We ran r2SCAN meta-GGA on La₅Sc₄Si₄ (I4/m) and found that its maximum local spin magnetic moment μ_spin within a sphere is 0.23 μ_B. We ran r2SCAN meta-GGA on RbNaN₄ (I4₁/amd) and found that its electric field gradient Vzz at Rb is 1.71 ×10²¹ V/m², its EFG asymmetry (Rb) is 0.00, its magnitude of e²qQ/h at the Rb site is 5.53 MHz, its position of the highest-frequency peak in the rubidium NQR spectrum is 2.76 MHz, its electric field gradient Vzz at Na is 1.51 ×10²¹ V/m² and its EFG asymmetry (Na) is 0.00. When Ca₃LaIr₂ (C2/m) is calculated with r2SCAN meta-GGA, the average volume per atom is 26.4 Å3/atom. When ScMgPd₄Sn₂ (R-3m) is calculated with r2SCAN meta-GGA, the avg. Im ε_inter for λ from 800 to 2500 nm is 17.